First-principles data

transition-state theory on optB88-vdW//r2SCAN+rVV10 gives the reaction SiMe2(nOct)(NMe2) → C12H28NSi* + H* (by C-H scission; SiMe2(nOct)(NMe2) = (dimethylamino)dimethyl(octyl)silane) on clean (110) facet of Mo (1.54 nm² periodic slab, gas held at 10 Pa) (remark: r2SCAN+rVV10 missed its lab check on sticking probabilities; assumes that the H is carried off; crowded by its periodic images) a log10 of the net rate per site in s⁻¹ at 150 °C, ignoring competing reactions of 4.2, a log10 of the net rate per site in s⁻¹ at 250 °C, ignoring competing reactions of 4.2, a log10 of the net rate per site in s⁻¹ at 350 °C, ignoring competing reactions of 4.2 and a log10 of the net rate per site in s⁻¹ at 450 °C, ignoring competing reactions of 4.1.